Formula, Space group, Method, Remark, "Energy of mixing ΔE_mix (reference states: LaSnBi₂ and CeSnBi₂, both in space group P4/mmm) [meV atom⁻¹]"
monoclinic LaCe₂Sn₃Bi₆, "C2/m, #12", HSE06 hybrid DFT, doubtful: it includes the strain energy of another functional's geometry, 4.103